- NaPt4S8 in R-3m: r2SCAN+rVV10 (remark: the magnetic order is undecided) magnetic moment per atom 0.00 μB/atom
- Zr$_4$TiC$_5$ in R$\bar{3}$m, #166: DFT-r2SCAN shear modulus μ 171 GPa, elastic modulus 412 GPa
- Sc2TeS in R3m, neutral S vacancy, S-rich: DFT-r2SCAN defect formation enthalpy ΔH$_f$ 4.98 eV
- rhodplumsite (Rh$_3$Pb$_2$S$_2$), (0001)-oriented surface: BEEF-vdW, on RPBE's structures E$_{ads}$(H) from BEEF-vdW -0.10 eV, E$_{ads}$(S) from BEEF-vdW -0.86 eV, ΔE_H* − ΔE_S* from BEEF-vdW 0.76 eV
- Sr$_2$TeF$_2$ in P$\bar{3}$m1, #164: DFT-r2SCAN K$_0$ 46 GPa
- Nb54B in P4/mmm, no spin: DFT-r2SCAN E$_f$ 0.00 eV atom⁻¹
- Ta6Co16Si7 in Fm-3m: DFT-r2SCAN mean atomic volume 11.9 Å³/atom
- Ti$_4$CrGe$_3$ in P$\bar{3}$1m, #162: DFT-r2SCAN magnetic moment per atom 0.09 μB/atom
- LaCoSb2 in P4/nmm: DFT-r2SCAN magnetic moment per atom 0.00 μB/atom
- Bi$_2$O$_2$Te in I4/mmm, #139: r2SCAN+rVV10 mean atomic volume 20.0 Å³/atom
- cubic Laves phase LaAl$_2$: r2SCAN+rVV10 magnetic moment per atom 0.00 μB/atom
- Cd$_3$BeSe$_4$ in P$\bar{4}$3m, #215, As substitutional on Se (AsSe): the study of a defect (r2SCAN+rVV10, against HSE06's band edges, with one trapped carrier's self-interaction removed) defect formation energy at mid-gap under the most favorable growth conditions 0.87 eV